First-principles data

At the r2SCAN with half a core hole level, an O atom (neighbours Zn at 2.06 Å (which has 4 O), In at 2.11 Å (5 O), In at 2.15 Å (5 O), In at 2.24 Å (6 O); 2.32 Å from the defect) at an O vacancy (charge +2; the missing O was bonded to 2 In, 1 Ga and 1 Zn; nearest metals In at 2.3 Å, In at 2.3 Å, Zn at 2.5 Å, Ga at 2.9 Å and Ga at 3.2 Å) in InGaZnO$_4$ (amorphous) (remark: such values missed their lab check; a learned potential made the glass) shows a shift of the onset of the O K-edge absorption (relative to the same atom without the defect) of -0.31 eV and a shift of the centroid of the O K-edge absorption (relative to the same atom without the defect) of -0.43 eV.